DFT results

compound; symmetry; functional; B0 [GPa]
orthorhombic Be2Cd2STe3; #25; PET-MAD-S 1.6 (machine-learned potential); 51